Calculated properties

compound & space group & system & method & remark & result \\
\hline
Ga1 Mg1 O4 Sc1 & R3m & - & DFT (PBE) & - & m_e* 0.41 m0 \\
Ga1 O3 Y1 & R-3c & same cell size and shape as YAlO3 & r2SCAN meta-GGA & doubtful & m_h* (harmonic average over directions) 1.286 m0 \\